First-principles data

compound	space group	case	theory	remark	κ_L (300 K, boundary MFP 20 nm) [W/(m K)]	κ_L (300 K, boundary MFP 100 nm) [W/(m K)]	κ_L (300 K, boundary MFP 1000 nm) [W/(m K)]
4H-SiC	P63mc	In on C's site, 4H polytype, hexagonal (h) C site, charge +2, 3 unpaired electrons, no free-carrier scattering, 1e20 defects/cm³, averaged over directions	HSE06 (partly with r2SCAN force constants) + T-matrix and Boltzmann transport	the same calculation in r2SCAN missed its lab check on dopants that give free carriers; the defect's scattering is probably a little low; leaves out scattering by the defect's spin or reorientation; from a small supercell, whose images affect the defect strongly	24.2	50.8	84.1